Simulation summary

compound & symmetry & system & method & remark & result \\
\hline
orthorhombic Hf5TaRu6 & Immm & - & PET-MAD-S 1.6 (machine-learned potential) & - & bulk modulus 155 GPa \\
Cr2B & I4/mcm & O substituting for B, 12.5% O & DFT (r2SCAN) & - & lattice constant a 5.073 Å; lattice constant c 4.305 Å; mean distance from the doped site to its 10 nearest neighbours 2.203 Å; change in volume per atom 0.015 % \\
rhombohedral BaAuGa2(11-20) slab & R-3m & thickness t = 4.4 Å & TM & - & density of states within about 0.2 eV of the Fermi level 1.058 states/eV per atom \\
tetragonal BaCu2P2(100) slab & P4/nmm & thickness t = 4.2 Å & hybrid DFT (HSE06) & doubtful: it includes the strain energy of another functional's geometry & surface energy 0.67 J/m2 \\